First-principles data

HSE06 on r²SCAN geometries gives an extra Ag atom in organosilicate glass (SiCOH) with one methyl group to three Si (defect charge 0, ensemble average over cells) (remark: not checked against measurements; the glass is a bond-switching model; a lower path may be missing) a barrier to diffuse 10 Å from its lowest-energy site of 0.50 eV.
DFT (r2SCAN) predicts that an O atom (bonded to 2 In and 2 Zn; 3.78 Å from the defect) at interstitial H (charge +1; as a hydroxyl; nearest metals In at 2.6 Å, In at 2.6 Å, In at 2.7 Å, Zn at 2.8 Å and Zn at 2.9 Å) in amorphous ternary oxide containing indium and zinc in a mole ratio of 2 to 1 (remark: not checked against measurements; a learned potential made the glass; without the cell's charged background, about 0.2 eV higher per unit of positive charge; with the core hole its sign may differ) has a ΔE_B(O 1s, initial state) with respect to the pristine-film O average of 0.25 eV and an initial-state ΔBE(O 1s) vs. the same atom without the defect of -0.01 eV.
HISS gives Ti on Hf's site next to interstitial H in monoclinic HfO2 [P21/c] (net spin 0 μB at charge -1 and 1 μB at charge -2, in a metastable form at charge -1) (remark: one charge is never the lowest (negative U); the pair isn't bound at some charges; such barriers missed their lab check, and real ones can be far lower) a classical electron capture barrier at charge -1 from the configuration coordinate diagram of 0.33 eV and a Marcus-theory energy barrier to electron capture, initial charge -1 of 0.37 eV.
rev-vdW-DF2 predicts that CH3NHCCH adsorbed on Al/Cu-terminated θ-CuAl2(101) (remark: this method missed its lab check on binding energies) has a ΔG of adsorption at 200 °C and a pressure of 10 Pa, harmonic adsorbate model of -1.20 eV, a ΔG of adsorption at 300 °C and a pressure of 10 Pa, harmonic adsorbate model of -0.91 eV and a ΔG of adsorption at 400 °C and a pressure of 10 Pa, harmonic adsorbate model of -0.63 eV.
ωB97M-V/C-PCM//B3LYP-D4 predicts that SiH₃-SiH₃ as a silicon cluster model, Si-Si bond oxidized by HO₂⁻(aq) (microsolvated by 6 additional H2O, c(etchant) = 1 mol/L, oxidation in multiple steps) (remark: this method missed its lab check; the change with temperature is unreliable) has a log₁₀(k_TST/s⁻¹) per bond (80 °C, [etchant] = 1 M) of 2.7.
hybrid DFT (HSE06) gives Pd on the Zr site in monoclinic ZrO₂ (charge -3, spin 1/2, about C1 symmetry, nucleus: Pd with 4 O at 2.09 to 2.26 Å, part of the defect and with the most spin) (remark: transition-metal guests' couplings missed their lab check; the orbital term is left out, and may be large) an isotropic ¹⁰⁵Pd hyperfine coupling a of 141 MHz and a Pd-105 anisotropic hf coupling b (A_parallel = a_iso + 2b) of 43.7 MHz.
r²SCAN+rVV10 gives a shorted capacitor of polar (Pca21) Hf0.5Zr0.5O2 (111) between Ru(0001) electrodes (6 cation planes thick, ordered alloy, hcp Ru strained to fit the film, abrupt single-domain model, polarization counted from cubic fluorite, with Pt in place of the metal of the electrode's first plane at its top interface, polarized away from the top interface) (remark: not checked against measurements) a bulk-normalized out-of-plane polarization at the film's midplane of 91 %.
ωB97M-V/SMD//B3LYP-D4 gives the intermediate in the aqueous oxidation of the Ge-Si bond of GeH(SiH3)2-SiH3 (a cluster model of SiGe) by H2O2 with F⁻ (3 further explicit waters, etchant at 1 mol/L, its parts already together, multistep oxidation; at this point: with the bond whole) a Wiberg bond order between the central Ge and the leaving Si of 0.67, a net atomic charge of the germanium centre from intrinsic atomic orbitals of -0.27 e and an IAO charge on the leaving Si of 0.78 e.
DFT (r2SCAN) predicts that an O atom (bonded to 2 In, 1 Ga and 1 Zn; 2.99 Å from the defect) at an O vacancy (charge +2; the missing O was bonded to 2 In and 1 Ga; nearest metals In at 2.0 Å, Ga at 2.1 Å, Ga at 2.5 Å, In at 2.7 Å and Ga at 3.3 Å) in a-InGaZnO₄ model prepared by cooling at 3 K/ps (remark: such values missed their lab check; a learned potential made the glass) has a nuclear quadrupole coupling constant C_Q of ¹⁷O of -2.25 MHz and a quadrupole asymmetry parameter η of 0.84.
HSE06 on r²SCAN geometries predicts that a Ga atom (neighbours O at 1.79, 1.83, 1.86 and 1.94 Å; nearest metal Ga at 2.89 Å; 1.94 Å from the defect) at an O vacancy (charge +2; the missing O was bonded to 3 Ga; nearest metals Ga at 1.9 Å, Ga at 2.1 Å, Ga at 2.4 Å, Ga at 3.5 Å and Ga at 3.5 Å) in a-Ga₂O₃ (remark: such values missed their lab check; a learned potential made the glass) has a ⁷¹Ga quadrupolar coupling constant C_Q of 25.5 MHz and a quadrupole asymmetry parameter η of 0.54.
DD-PBE0 on r²SCAN+rVV10 geometries gives (Ta, N) co-substituted perovskite BaZrO₃ (1 Ta on Zr sites and 1 N on O sites per 8 formula units) (most stable configuration found, fully relaxed cell, P4 symmetry) (remark: not checked against measurements; its symmetry isn't settled) a calculated bandgap of 4.11 eV.
r²SCAN on HSE06 geometries predicts that Mo on the Ti site in tetragonal SrTiO₃ [#140] (charge 0, spin 1, about C4h symmetry, nucleus: O with 1 Mo at 1.96 Å, 1 Ti at 1.97 Å and 2 Sr at 2.70 to 2.71 Å, 1.96 Å from the atom with the most spin, mean of 4 alike) (remark: some of the distortion may be the host's own) has a ¹⁷O quadrupole coupling constant of -1.05 MHz and a spin density integrated over the atom's Voronoi cell of 0.035 electrons.
HISS gives Ni on the Ti site in rutile TiO₂ (N↑ − N↓ equivalent to 2 μB at q = +2 and 1 μB at q = +1) (remark: the same atoms are lower as another defect; the spin is unsure; one charge is never the lowest (negative U); depends on the cell's size; such barriers missed their lab check, and real ones can be far lower) a Marcus-theory energy barrier to electron capture, initial charge +2 of 0.79 eV.
PBEsol ΔSCF on r²SCAN geometries gives Re on Al's site in alpha-Al2O3 [R-3c] (charge -2, atom: Al with 6 O at 1.90 to 1.97 Å, 2.5 Å from the defect) (remark: such values missed their lab check, which had only other elements) an Al 2p binding energy shift with respect to the pristine bulk of -1.22 eV.
r²SCAN on HSE06 geometries predicts that Hf on Al's site next to O on N's site in wurtzite AlN [P63mc] (charge +1, spin 1/2, about C1 symmetry, nucleus: Al with 4 N at 1.88 to 1.90 Å, 5.32 Å from the atom with the most spin) has an aluminum-27 nuclear quadrupole coupling eQV_zz/h of 1.73 MHz and a spin density integrated over the atom's Voronoi cell of 0.011 electrons.
ωB97M-V//ωB97X-D3(BJ) gives the gas-phase reaction HfCp2Cl2 + Si(NH2)4 → Hf(NH2)Cp2Cl + SiCl(NH2)3 (second reactant: a molecular model of an amino group; surface modeled: silicon nitride) (remark: not checked against measurements; part of the path wasn't followed, so the barrier may be higher) a H(TS) − H(separated reactants) at 298 K on the singlet (S = 0) surface of 79.5 kJ/mol.